Calculated properties

r2SCAN+rVV10 gives a film of triclinic HfZrO$_4$(001) [baddeleyite (001)] on Ba$_4$Sb$_2$O(001) a work of separation of 1.03 J/m², a shortest distance across of 2.62 Å and an interface dipole of 1.20 eV.
r2SCAN+rVV10 gives Im-3m Cs(110) on I4/mmm Bi2O2Te(103) (remark: this method failed a lab check: work of separation) a work of separation of 0.792 J/m².
r2SCAN+rVV10 gives a film of Fe(110) on Cu(110) a work of separation of 3.62 J/m², a shortest distance across of 2.34 Å and a contact potential of 0.294 eV.
r2SCAN+rVV10 gives a film of BaS(100) on TaON(11$\bar{1}$) a work of separation of 0.676 J/m², a shortest distance across of 2.60 Å and an interface dipole of -1.64 eV.
r2SCAN+rVV10 predicts that a film of LaRh$_2$(100) on Y$_2$BiO$_2$(001) has a work of separation of 2.58 J/m², a shortest distance across of 2.69 Å and a contact potential of -1.69 eV.
r2SCAN+rVV10 predicts that a film of NdHg(110) on AlSb(110) (remark: this method failed a lab check: work of separation) has a work of separation of 1.46 J/m².
r2SCAN+rVV10 gives a film of MgCN$_2$(01$\bar{1}$2) on ZnO(10$\bar{1}$0) a work of separation of 1.55 J/m², a shortest distance across of 2.07 Å and an interface dipole of -0.449 eV.
r2SCAN+rVV10 predicts that a film of rhombohedral RbLaS2(0001) on hexagonal MoSe2(0001) has a work of separation of 0.203 J/m², a shortest distance across of 3.48 Å and an interface dipole of -1.74 eV.
r2SCAN+rVV10 gives a film of cubic ZnS(110) on CdCN$_2$(11$\bar{2}$0), coincidence cell 2 a work of separation of 0.646 J/m², a shortest distance across of 2.02 Å and an interface dipole of 1.15 eV.
r2SCAN+rVV10 predicts that a film of HfRu(110) on Si$_2$N$_2$O(010) (remark: this method failed a lab check: work of separation) has a work of separation of 3.03 J/m².
r2SCAN+rVV10 predicts that a film of FeSi(100) on cubic ZrO$_2$(111), coincidence cell 2 has a work of separation of 1.67 J/m², a shortest distance across of 1.72 Å and an interface dipole of 0.105 eV.
r2SCAN+rVV10 gives a film of Pt$_2$Si(100) on 6H SiC(10$\bar{1}$0) (remark: this method failed a lab check: work of separation) a work of separation of 3.33 J/m².
r2SCAN+rVV10 gives a film of PtSn(10$\bar{1}$1) on Ba$_2$ZnAs$_2$(010) (remark: this method failed a lab check: work of separation) a work of separation of 1.43 J/m².
r2SCAN+rVV10 gives a film of YOF(0001) on CuPN$_2$(110) a work of separation of 0.668 J/m², a shortest distance across of 1.67 Å and an interface dipole of -0.995 eV.
r2SCAN+rVV10 gives P63/mmc CuAlO2(11-20) on P63mc AlN(11-20) a work of separation of 2.10 J/m², a shortest distance across of 1.88 Å and an interface dipole of -0.0402 eV.
r2SCAN+rVV10 gives Fd-3m Ge(110) on P63/mmc LiO(10-10) a work of separation of 0.272 J/m², a shortest distance across of 2.00 Å and an interface dipole of 1.77 eV.
r2SCAN+rVV10 predicts that a film of HfSi(210) on TiGe$_2$(111) has a work of separation of 2.35 J/m², a shortest distance across of 2.49 Å and a contact potential of -0.280 eV.
r2SCAN+rVV10 gives a film of TiAl$_3$(112) on ZnGa$_2$S$_4$(100) (remark: this method failed a lab check: work of separation) a work of separation of 1.26 J/m².
r2SCAN+rVV10 predicts that a film of Ag(111) on NbSe$_2$(0001) has a work of separation of 1.22 J/m², a shortest distance across of 2.64 Å and a contact potential of -1.29 eV.
r2SCAN+rVV10 gives Pm-3m YZn(110) on Fd-3m La2Zr2O7(110) (remark: this method failed a lab check: work of separation) a work of separation of 1.02 J/m².
r2SCAN+rVV10 predicts that a film of Cu$_2$SnTe$_3$(010) on AlAs(100) (remark: this method failed a lab check: work of separation) has a work of separation of 1.28 J/m².
r2SCAN+rVV10 predicts that a film of Ni$_3$C(01$\bar{1}$2) on Ag$_2$BaS$_2$(0001) (remark: this method failed a lab check: work of separation) has a work of separation of 2.25 J/m².
r2SCAN+rVV10 gives a film of CuSbS$_2$(001) on InP(100) a work of separation of 0.701 J/m², a shortest distance across of 2.21 Å and an interface dipole of 0.205 eV.
r2SCAN+rVV10 gives a film of La$_4$O$_4$Se$_3$(110) on CdTe(110) a work of separation of 0.707 J/m², a shortest distance across of 2.17 Å and an interface dipole of -0.985 eV.
r2SCAN+rVV10 predicts that a film of Zr(0001) on Pb(111), coincidence cell 3 has a work of separation of 2.26 J/m², a shortest distance across of 2.99 Å and a contact potential of 0.570 eV.
r2SCAN+rVV10 gives Pnnm NiSb2(110) on Fm-3m Ir(110) a work of separation of 3.93 J/m², a shortest distance across of 2.56 Å and a contact potential of -0.360 eV.
r2SCAN+rVV10 gives Pm-3m NdZn(110) on Fm-3m TiC(100), fit 2 a work of separation of 2.15 J/m², a shortest distance across of 1.98 Å and a contact potential of -1.28 eV.
r2SCAN+rVV10 predicts that a film of NaBr(110) on Sc$_2$O$_3$(110) has a work of separation of 0.588 J/m², a shortest distance across of 2.27 Å and an interface dipole of 0.895 eV.
r2SCAN+rVV10 gives a film of Na(100) on hexagonal NbN(10$\bar{1}$2) a work of separation of 1.72 J/m², a shortest distance across of 2.29 Å and a contact potential of -1.43 eV.
r2SCAN+rVV10 predicts that a film of ScRh$_3$(100) on Zr$_5$Ge$_3$(10$\bar{1}$0), coincidence cell 2 has a work of separation of 5.05 J/m², a shortest distance across of 2.48 Å and a contact potential of 1.37 eV.
r2SCAN+rVV10 gives a film of BaSiO$_3$(001) on RuAs$_2$(001), coincidence cell 2 a work of separation of 0.825 J/m², a shortest distance across of 2.03 Å and an interface dipole of -1.93 eV.
r2SCAN+rVV10 gives a film of Ti(0001) on AlTi$_4$N$_3$(0001) a work of separation of 4.84 J/m², a shortest distance across of 2.93 Å and a contact potential of -0.277 eV.